Calculated properties

| crystal | symmetry | case | theory | result |
|---|---|---|---|---|
| NaCl-type cesium iodide | - | +3% biaxial strain in the (001) plane | PBE+D3(BJ) | hole mass (harmonic mean over directions) 1.328 m_e; energy relative to the unstrained cell 7.388 meV/atom; mean in-plane stress, positive in tension 0.641 GPa |
| Cu4Ti3Al | Im-3m | - | MACE-MPA-0 (machine-learned potential) | shear modulus (Hill average) 24.35 GPa; Young's modulus (Hill average) 68.24 GPa; elastic constant C11 116.5 GPa; elastic constant C12 114.2 GPa; elastic constant C44 75.74 GPa; Poisson's ratio (Hill average) 0.401 |